formula	space group	case	theory	remark	E_em^vert (e⁻ capture, initial q = +2) [eV]
monoclinic HfO2	P21/c	Sr on Hf's site, net spin 2 μB at charge +2 and 1 μB at charge +1, in a metastable form at charge +1	DFT-HSE06	such energies were too low in their lab check	3.72